Calculated properties

Zr4MoN2 (I4/mmm) / r²SCAN / density 7.38 g/cm³ / energy above competing phases 66 meV/atom / cohesive energy 6.54 eV/atom / states at Fermi level 0.60 per eV per atom
TiSnF6 (P1) / r²SCAN / density 3.97 g/cm³ / energy above competing phases 8 meV/atom / cohesive energy 4.85 eV/atom
Na4Ni2Si23 (P42/mmc) / HSE06 / density 2.65 g/cm³ / energy above competing phases 67 meV/atom
Sc7O2N5 (C2/m) / GGA-PBEsol / density 4.50 g/cm³ / energy above competing phases -1 meV/atom / states at Fermi level 0.18 per eV per atom
Ti4CP3 (P-3m1) / r²SCAN / density 4.40 g/cm³ / energy above competing phases 54 meV/atom / cohesive energy 5.74 eV/atom / states at Fermi level 0.44 per eV per atom
GeOS (I212121) / r²SCAN / density 3.32 g/cm³ / energy above competing phases 95 meV/atom / cohesive energy 4.24 eV/atom
GaSiO2N (C2/m) / r²SCAN / density 5.08 g/cm³ / energy above competing phases 222 meV/atom / cohesive energy 5.45 eV/atom
Hg3Mo8Se16 (P-3m1) / r2SCAN+rVV10 / density 7.25 g/cm³ / energy above competing phases 23 meV/atom / cohesive energy 4.11 eV/atom